Simulation summary

With GGA-PBEsol, we obtain for the (010) surface of Sr2MgPt2Sn3 (space group Cm) (8.8 Å film) a work function φ of 3.70 eV.

Calculations on O4ScTa(010) (space group Pmn2_1) (12.6-Å-thick slab) with HSE yield a calculated electronic band gap of 5.46 eV.

Calculations on the (110) surface of RhCoAl2 (space group Fm-3m) (16.4 Å film) with r²SCAN yield an electronic DOS in a window of about ±0.2 eV centered on the Fermi energy of 0.361 states/eV per atom.

With GGA-PBEsol, we obtain for LuNaO2 (space group I4_1/amd) a cell volume per atom of 12.7 Å³ per atom.

With BLYP, we obtain for the (100) surface of CaMnFeSi2 (space group I-4m2) (7.7 Å film) a work function φ of 3.06 eV.

With MACE-MPA-0 (machine-learned potential), we obtain for AuSbSn2 (space group R3m) a Voigt–Reuss–Hill shear modulus of 11.46 GPa, a Hill Young's modulus EH of 31.92 GPa, a C11 of 62.00 GPa, a C12 of 39.35 GPa, a C13 of 45.37 GPa and a C33 of 63.45 GPa.

Calculations on a neutral Ca antisite on the Sn site (Ca_Sn) in CaK2O4Sn (space group P2/m) (relative to the pure elements, supercell of 32 atoms) with LDA (remark: doubtful: it includes the strain energy of another functional's geometry) yield a formation energy of 1.11 eV.

Calculations on a Si-on-Ga substitution (Si_Ga) in AlGaTe2 (space group P-6m2) (sublattice concentration 1/8) with LDA (remark: doubtful: it includes the strain energy of another functional's geometry) yield a substitutional energy of 1.52 eV.